[r²SCAN] ReNaCsH9 (#62): minimum rhenium–hydrogen bond distance d_min = 1.66 Å, minimum sodium–hydrogen bond distance d_min = 2.45 Å, minimum cesium–hydrogen bond distance d_min = 3.02 Å